DFT results

Task: estimate the DFT (r2SCAN) result for Y6CAs2S3 [C2/m] (on the lattice of Y6CP2S3).
Answer: mean nearest-neighbour distance 2.662 angstrom and mean As-site bond distance (CN = 6) 2.788 angstrom

Q: What does DFT (r2SCAN) give for HfPtNi4 [F-43m, No. 216] (+1.12% shear, axes [001] and [110])?
A: The mean nearest-neighbour distance is 2.485 angstrom, the d_min(Hf–first shell) is 2.765 angstrom and the longest Hf–neighbour distance in the first coordination sphere is 2.913 angstrom.

Q: What does DFT (r2SCAN) give for K2VCl5Br [I4mm, No. 107] (constrained to the Tl2VCl5Br lattice)?
A: The mean nearest-neighbour distance is 2.581 angstrom and the mean K-site bond distance (CN = 12) is 3.486 angstrom.

Task: estimate the DFT (r2SCAN) result for Sr2PtNiO6 [R-3, No. 148] ((11-20) biaxial strain, ε∥ = -1.5%, ε⊥ = 0).
Answer: mean nearest-neighbour distance 2.019 angstrom, d_min(O–first shell) 1.903 angstrom and longest O–neighbour distance in the first coordination sphere 2.009 angstrom